Simulation summary

With r2SCAN+rVV10, we obtain for the ligand transfer F* + Si(CH3)4 → CH3* + SiF(CH3)3, which hands CH3 to a top Ga atom (originally bonded to 3 F and 2 O) on surface-fluorinated β-Ga2O3(010), 11.6 F nm⁻² (A = 1.37 nm² per surface cell) (remark: the surface is metastable, as it has a lower form) a r(C-Ga) at the TS, bond formed of 1.97 Å, a r(Si-F) at the TS, bond formed of 2.18 Å, a silicon-carbon distance in the transition-state geometry, for the bond that breaks of 2.52 Å, a fluorine-gallium distance in the transition-state geometry, for the bond that breaks of 1.83 Å and a lower bound on the magnitude of the transition-state imaginary frequency of 119 cm-1.